First-principles data

GGA-PBE run on B2LaRu (111) (space group No. 62) finished: surface energy per unit area = 1.39 J/m^2
r²SCAN run on CmS (space group No. 225) finished: average volume per atom = 22.3 Å^3/atom
r2SCAN, against HSE06's band edges run on GeLaO6Sb (space group No. 149), interstitial H atom finished: interstitial hydrogen donor depth EC − ED = 1.28 eV, depth of the defect's deepest level from the nearer band edge = 1.28 eV
HSE06 with spin-orbit coupling run on Cu3Se2TaTe2 (space group No. 35) finished: calculated Eg = 1.68 eV
r²SCAN run on 1L-MoS2 after removal of 3 Mo and introduction of 1 H (structure no. 44021b) finished: net change in energy since the start = -2.96 eV
Our DFT code (rVV10) run on Zn(aminopyrazine)(pyrazine)SiF6 at −1% strain finished: pore-limiting diameter = 3.06 Å, CO2 binding energy = 55.4 kJ mol⁻¹, C2H2 binding energy = 61.0 kJ mol⁻¹, binding energy of xenon = 46.3 kJ mol⁻¹
VASP (PBE, initial state) run on F–Si(CH2)–O–Si–OCH3 dimer under +2% strain finished: O 1s core-level shift = -0.23 eV, left-atom Si 2p BE shift = 0.75 eV, right-atom Si 2p BE shift = 0.82 eV
r2SCAN+rVV10 run on LiGeBO4 (space group I-4) finished: ρ = 3.71 g cm⁻³, decomposition energy (negative if stable) = 5 meV atom⁻¹, cohesion energy = 5.64 eV atom⁻¹
r²SCAN run on LaLuS3 (space group No. 62) finished: magnetic moment = 0.00 μB per atom
r²SCAN run on pyrite-type cobalt phosphosulfide finished: ρ = 5.13 g cm⁻³, decomposition energy (negative if stable) = 16 meV atom⁻¹, cohesion energy = 4.28 eV atom⁻¹; vs lab value: CoPS (pyrite-type derivative, tetragonal): density = 5.08 g/cm³ (298 K, X-ray density)
r2SCAN+D4 run on HgCl2 (space group C2/m) finished: magnetic moment = 0.00 μB per atom
Our DFT code (PBEsol) run on GaN: GaN with 1 C added and 2 N removed, in charge state −1, structure c7589c finished: net change in energy since the start = -4.31 eV
RPBE run on B2Os2Pr (111) (space group No. 70) finished: RPBE E_ads(N2, molecular) = -1.05 eV
r²SCAN run on Mg2OsSi3 (space group P63/mmc), interstitial H finished: H binding energy (one added atom) = -0.76 eV, relaxation volume of one H interstitial = 2.6 Å³, change in total cell magnetisation on addition of one hydrogen atom = 0.00 μ_B
r²SCAN run on LuRh2Sb (space group No. 225) finished: calculated Eg = 0.00 eV
VASP (PBE, half hole) run on −1%-strained NC–Si(NH)–O–Si–Br dimer structure finished: N 1s core-level shift = -0.71 eV, left-atom Si 2p BE shift = 1.56 eV, right-atom Si 2p BE shift = 1.54 eV